Computed values

r²SCAN+rVV10 run on bare Ru(0001), reaction WCl4* → WCl3* + Cl* (further dissociation; following WCl5 → WCl4* + Cl*; the grafted W is bonded to four Ru of the surface), 1.01 nm² cell finished: zero-point correction to the reaction energy = 0.00 eV
HSE06 ΔSCF on r²SCAN+rVV10 geometries run on H-terminated Si(111) (one H per top-layer Si atom), O atom (in C5H9O2; bonded to H and C; donating an H bond to O) of reacted acetylacetone (enol) (turned into C5H9O2 (with H from the slab, on Si)), coverage 0.87 per nm² (remark: not checked against measurements; other products may be lower) finished: core-level O 1s binding-energy shift (relative to O bonded to H and C in gaseous Hacac) = -1.33 eV
TASK on r²SCAN+rVV10 geometries run on 2H-WS2 (P63/mmc) with Br on 6.25% of the S sites (2.3×10²¹ cm⁻³), bulk layered crystal, periodic array of neutral dopants, at the undoped r2SCAN+rVV10 lattice, no spin-orbit coupling (remark: not checked against measurements; its carriers are neither clearly free nor bound) finished: shift of the valence band edge on doping (aligned at the host's cores) = -0.052 eV, spectral weight kept by the valence band edge = 97 %, share of the valence band edge on Br = 0.4 %
PBEsol on HSE06 geometries run on beta-N4Si3, carbon–oxygen complex (C_Si–O_i), charge -1, spin 1/2, about C1 symmetry, nucleus: N with 3 Si at 1.72 to 1.76 Å, 2.92 Å from the atom with the most spin (remark: this charge is never the stable one) finished: isotropic ¹⁴N hyperfine coupling a = 1.77 MHz, axial ¹⁴N hyperfine coupling b (A∥ = a + 2b) = 3.38 MHz, quadrupole coupling eQVzz/h of ¹⁴N = -1.62 MHz, net spin on the atom (in its Voronoi cell) = 0.062 electrons
RPBE//rev-vdW-DF2 run on reaction SiH2I2* → SiHI2* + H* on Si-terminated CoSi2(111) precovered with 4.0 (Cp) per nm², 1.49 nm² cell (remark: the reactant is unbound in this method, so this means little) finished: activation barrier from the adsorbed reactant = 1.73 eV
RPBE-D3//r²SCAN+rVV10 run on AlCl3 adsorbed on bare 4H-SiC(11-20), coverage 0.93 per nm², intact (remark: the same calculation in r2SCAN+rVV10 missed its lab check; counts from the monomer, though the vapour can be largely dimers) finished: adsorption energy (negative if bound) = -3.25 eV
PBEsol on r²SCAN+rVV10 geometries run on slab model of the tetragonal ZrO2 (001) surface (P42/nmc, free-standing, 4 cation layers), indexed on a 3.6 × 3.6 × 5.2 Å cell, with 2 H2O taken up on each face per 26 Å² cell (remark: not checked against measurements; the film left that phase as it relaxed, and what it became depends on the search) finished: excess energy per surface area (mean of both faces, relative to the crystal and free H2O at 0 K) = -0.279 J/m², energy relative to the bulk monoclinic (P21/c) phase and free H2O at 0 K = -33.8 meV per cation
RPBE//rev-vdW-DF2 run on the reaction Al(CH3)3Cl* → Al(CH3)2Cl* + CH3* on Al/Rh-terminated RhAl(110) (remark: this method puts whole depositions too far uphill; a pose with a barely broken bond is lower) finished: reaction energy (each species adsorbed separately) = -0.73 eV